The O_{Se}–N_{Se} center in 2H-tungsten diselenide (P63/mmc) (2H polytype, at the measured lattice, charge -1, C3v symmetry) was studied in RPBE, where its mean separation of the defect's nitrogen atom from 3 neighbouring tungsten atoms equals 2.034 Å and its mean separation of the defect's oxygen atom from 3 neighbouring tungsten atoms equals 2.108 Å.

Within PBEsol, the point defect N_{S} in 2H-tungsten disulfide (P63/mmc) (2H polytype, at the measured lattice, charge 0, C3v symmetry) is found to have a mean separation of the defect's nitrogen atom from 3 neighbouring tungsten atoms of 2.010 Å.